Formula & System & Method & Remark & net Bader charge of the silicon atom under attack [e] & Leaving N Bader charge [e] & net Bader charge on the reacting molecule's Br [e] & net Bader charge on the transferring H [e] \\
\hline
silicon-rich a-SiN:H ([H] = 13 at.%, cell composition Si52N56H16) & reaction Si-N + HBr → Si-Br + H-N of one molecule with one Si-N bond, at one 1.78 Å bond picked for a low transition state, with the attacked Si bonded to 3 N and 1 Si, and the leaving N to 3 Si at angles of 103° and 113° to the bond, with the molecule beside it, before it reacts & r2SCAN+rVV10 & the glass is a bond-switching model & 2.71 & -2.27 & -0.23 & 0.20 \\